Simulation summary

| crystal | space group | functional | average frequency weighted by the La partial VDOS [cm-1] | average frequency weighted by the Si partial VDOS [cm-1] | average frequency weighted by the O partial VDOS [cm-1] | average frequency weighted by the F partial VDOS [cm-1] |
|---|---|---|---|---|---|---|
| F1 La3 O8 Si2 | C2/c | DFT (r2SCAN) | 133 | 594 | 460 | 199 |